Computed values

[PBE+D3(BJ)] TaTiS2Te2 (P-6m2): volume = 21 Å^3/atom
[WC] ZnTlGaO4 (R3m), at 1.5 GPa: volume = 12 Å^3/atom
[r²SCAN] VSnS4 (Cmmm), at 3 GPa: magnetic moment = 0.2 μ_B/atom
[MACE-MPA-0 (machine-learned potential)] Si2CGe (Pmn21), sheared by +1.2% between the [001] and [010] axes (remark: doubtful: it relaxed to a cell whose proportions differ from the given one's by over 8%): strain energy per atom = 0.421 meV atom⁻¹, shearing stress (τ) = 0.761 GPa